When 3R-NbS2 (scheme: MBD-FI, parts: layers) is calculated with HSE06+MBD-FI, the exfoliation energy in HSE06+MBD-FI is 23.3 meV/Å².

We ran HSE06+MBD-FI (on r2SCAN+rVV10's structures) on HfMo2O8 [P-31c] (scheme: MBD-FI, parts: layers) and found that its exfoliation energy in HSE06+MBD-FI is 28.8 meV/Å².

We ran HSE06+MBD-FI (on r2SCAN+D4's structures, with its gain from restacking) on GaAlTeSe [P63mc] (scheme: MBD-FI, parts: layers) and found that its exfoliation energy in HSE06+MBD-FI is 12.0 meV/Å².